Calculations on δ-lithium aluminate with r2SCAN yield a high-frequency dielectric constant of 3.00, a frequency of the lowest-lying optical mode of 187 cm-1, a max. Gamma-point phonon frequency (incl. LO/TO splitting) of 860 cm-1 and a 1/ε∞ − 1/ε_0 of 0.264.
Calculations on In2W3O12 in Pm with r2SCAN yield a high-frequency dielectric constant of 2.55, a frequency of the softest optical mode at the Brillouin-zone center of 39 cm-1 and a max. Gamma-point phonon frequency (incl. LO/TO splitting) of 1049 cm-1.
Calculations on orthorhombic barium orthosilicate in Pnma with r2SCAN0 yield a high-frequency dielectric constant of 3.11, a frequency of the softest optical mode at the Brillouin-zone center of 48 cm-1 and a max. Gamma-point phonon frequency (incl. LO/TO splitting) of 1012 cm-1.
With r2SCAN, we obtain for Y2BeO4 in Pnma a high-frequency dielectric constant of 3.52, a frequency of the softest optical mode at the Brillouin-zone center of 75 cm-1, a max. Gamma-point phonon frequency (incl. LO/TO splitting) of 1091 cm-1 and an average frequency ω_avg of the polar lattice vibrations of 215 cm-1.